Q: What does DFT (PBEsol) give for BaSrTiSnO6 in Pmmm?
A: The formation energy from the elements is -2.77 eV atom⁻¹.

Task: estimate the PBE+D3 result for In2GaSb3 in Imm2.
Answer: mean atomic volume 33.8 Å3/atom

Task: estimate the r2SCAN+rVV10 result for As on the Te site (As_Te) (site 3 of 3) in Hf2SeTe3 in P3m1 (1 of 12 replaced).
Answer: a-axis lattice constant 3.856 Å, c 13.89 Å, average bond length at the dopant site (3 nearest neighbors) 2.613 Å and volume change per atom 0.716 %

Q: What does r2SCAN meta-GGA give for calcite-type ferrous carbonate?
A: The magnetic moment per atom is 0.80 μ_B/atom.

Q: What does DFT (PBEsol) give for a neutral La monovacancy (V_La) in double perovskite La2CrFeO6 in R-3 (30 atoms per supercell)?
A: The mean radial shift ⟨Δr⟩ of the defect's first neighbours (negative if inward) is 0.187 Å and the maximum displacement of a host atom from its unrelaxed position is 0.193 Å.

Q: What does PBE+D3(BJ) give for the (11-20) surface of GePbCSn in R3m (4.1 Å film)?
A: The specific surface energy is 0.70 J m⁻².

Task: estimate the HSE06 hybrid DFT result for the (11-20) surface of InAlPSb in P3m1 (8.5 Å film).
Answer: computed minimum direct band gap 2.053 eV

Q: What does r2SCAN meta-GGA give for a neutral O monovacancy (V_O) (next to 2 Pd) in Ba2PdO3 in Immm (30-atom supercell, elemental reference states) (remark: doubtful: it includes the strain energy of another functional's geometry)?
A: The formation enthalpy is 3.30 eV.

Q: What does DFT (PBE) give for AlCu in P-6m2 (remark: doubtful)?
A: The density of states within about 0.4 eV of the Fermi energy is 0.234 states/eV per atom.

Task: estimate the DFT (PBE) result for the (001) surface of wulfenite (PbMoO4) in I41/a (9.0 Å film).
Answer: ionization potential (IP) 6.70 eV

Task: estimate the DFT (PBE) result for Ba2Si3Ge in Imm2 (remark: doubtful: it includes the strain energy of another functional's geometry).
Answer: formation energy from the elements -0.33 eV atom⁻¹

Q: What does r2SCAN meta-GGA give for B1 aluminum nitride?
A: The computed VBM–CBM gap is 5.56 eV.
In the lab, AlN (2H, P63mc) shows a band gap of 6.2 eV (300 K).

Task: estimate the DFT-LDA result for a 2D form of MnP2GeSe6 in C2 (number of layers: 1).
Answer: ionization potential (IP) 5.21 eV

Task: estimate the PBE+D3(BJ) result for a 2D form of palladium diarsenide in I4/mmm (5-layer slab) (remark: doubtful).
Answer: density of states within about 0.2 eV of the Fermi energy 0.417 states/eV per atom

Q: What does r2SCAN+rVV10 give for the (0001) surface of Au2Ag in P-3m1 (21.1 Å film)?
A: The computed VBM–CBM gap is 0.00 eV.

Task: estimate the DFT (PBE) result for a (11-20) slab of GaAlNAs in P3m1 (7.2 Å slab).
Answer: CBM depth below vacuum 4.53 eV

Q: What does r2SCAN meta-GGA give for the (0001) surface of CO2 in P3121 (4.6 Å film) (remark: doubtful: it includes the strain energy of another functional's geometry)?
A: The specific surface energy is -0.82 J m⁻².

Task: estimate the MACE-MPA-0 (machine-learned potential) result for TaNb2C3 in Immm.
Answer: formation energy from the elements -0.58 eV atom⁻¹

Q: What does DFT (PBEsol) give for the (11-20) surface of BaCaF4 in R-3m (8.3 Å film)?
A: The computed VBM–CBM gap is 5.64 eV.

Q: What does DFT (PBE) give for a neutral Te monovacancy (V_Te) (site 2 of 2) in a sheet of Hf4SeS3Te4 (36 atoms per supercell) (remark: doubtful)?
A: The WF is 4.53 eV.

Task: estimate the DFT (PBE) result for BaSrTiNbO6 in Pmmm.
Answer: mean atomic volume 13.2 Å3/atom

Task: estimate the r2SCAN meta-GGA result for a (100) slab of zirconium titanate in Pmma (7.8 Å slab).
Answer: nearest-neighbor distance averaged over all atoms 1.924 Å, film thickness measured between the outermost atomic centers 6.479 Å and separation of the closest pair of atoms 1.787 Å

Q: What does r2SCAN+D3(BJ) give for a 2D form of CdTeMoO6 in P-42_1m (number of layers: 1)?
A: The energy of cleavage is 0.56 J m⁻².

Task: estimate the DFT (PBEsol) result for Al2PAs in R3m (under +1.2% of biaxial strain in the (0001) plane ({111} on the underlying cubic axes)).
Answer: a-axis lattice constant 3.989 Å and c 19.19 Å

Q: What does DFT (PBEsol) give for a (100) slab of NbReGe4 in C2/m (8.3 Å slab)?
A: The WF is 4.67 eV.

Q: What does r2SCAN meta-GGA give for SrPd2As2 in I4/mmm?
A: The density of states within about 0.4 eV of the Fermi energy is 0.416 states/eV per atom.

Task: estimate the DFT-LDA result for a sheet of Pb3SnO4 in Pm (2 layers) (remark: doubtful).
Answer: CBM depth below vacuum 3.64 eV

Task: estimate the r2SCAN meta-GGA result for Sb on the Ge site (Sb_Ge) (4-fold site) in Sn3Ge3N8 in Imm2 (1 of 6 replaced) (remark: doubtful: it includes the strain energy of another functional's geometry).
Answer: substitution energy E_sub 1.48 eV

Q: What does DFT (PBE) give for Al substituting for Mg in MgHfSi2O7 in C2 (1 in 4)?
A: The computed max. energy gap near E_F is 4.605 eV and the computed energy gap between occupied and unoccupied states is 0.000 eV.

Task: estimate the DFT (PBE) result for HfSnGe4Si2O16 in C2/m.
Answer: m_h* (harmonic average over directions) 1.573 m₀

Task: estimate the DFT-LDA result for Ge3Si3N8 in C2.
Answer: formation energy from the elements -0.87 eV atom⁻¹

Task: estimate the DFT-LDA result for CsPbBrCl2 in P4/mmm.
Answer: calculated density 4.596 g/cm³, nearest-neighbor distance averaged over all atoms 3.021 Å, a-axis lattice constant 5.528 Å, c 5.803 Å, mean nearest-neighbour (NN) distance of bromine for a coordination number of 2 2.902 Å and mean nearest-neighbour (NN) distance of chlorine for a coordination number of 2 2.764 Å